RPBE + harmonic transition-state theory gives S interstitial migration in cobalt (Fm-3m) (FM order, S2 atmosphere at 1 bar, ideal dilute solution model, compound phases excluded) (remark: not checked against measurements) a log₁₀[Φ/(atoms m⁻¹ s⁻¹)] at 100 °C of -18.7, a log₁₀[Φ/(atoms m⁻¹ s⁻¹)] at 400 °C of -2.3 and a log₁₀[Φ/(atoms m⁻¹ s⁻¹)] at 800 °C of 5.4.

ωB97X-D3(BJ) gives the gas-phase insertion Pt(CH3)3Cp + SiCl2 → Pt(SiCl2CH3)(CH3)2Cp an internuclear distance R(Pt-C) of the ruptured bond in the reaction product of 3.59 angstrom, a MBO of the broken Pt–C bond in the product of 0.00, a distance between the newly bonded Pt and Si atoms in the product of 2.25 angstrom, a Pt-Si Mayer BO (bond formed, product) of 0.94, a distance between the newly bonded Si and C atoms in the product of 1.85 angstrom and a Si-C Mayer BO (bond formed, product) of 1.18.

TASK on r2SCAN+rVV10 geometries gives a slab of Pca2_1 Hf0.5Zr0.5O2(111) in contact on both sides with the (111) surface of short-circuited rhodium electrodes (6 cation planes thick, ordered alloy, fcc Rh strained to fit the film, abrupt single-domain model, polarization counted from cubic fluorite, with 1/2 H added for each outermost cation at its top interface) (remark: not checked against measurements) a change in mean electron barrier of both interfaces on polarization reversal (P_up − P_down) of -0.07 eV.

HSE06 ΔSCF on r2SCAN+rVV10 geometries predicts that a surface Al atom (bonded to 5 O, and to O of the adsorbate; 2.0 Å below the adsorbate-free surface's top heavy atom) beside intact adsorbed Ti(OiPr)4 on amorphous Al2O3 with 7.2 OH per nm² (coverage 0.45 per nm²) (remark: its lab check passed, but had no case like this; one small patch, and a learned potential made the glass; the surface is metastable, as it has a lower form; its calibration, in a metal, may not carry over; a bond of the surface opens) has an Al 2p3/2 core ionization energy (relative to the vacuum level of the surface with no adsorbate, calibrated using one experimental peak) of 79.79 eV.